Within HSE06@PBE, the (11$\bar{2}$0) PbCdSTe surface (space group R3m) (6.3 Å thick film) is found to have a theoretical E$_{gap}$ of 2.5 eV.